Computed values

* CoAuIn$_{2}$Al$_{2}$ (space group R-3m, rhombohedral), (11-20) surface, 6.3 Å thin film: PBE electron work function 4.32 eV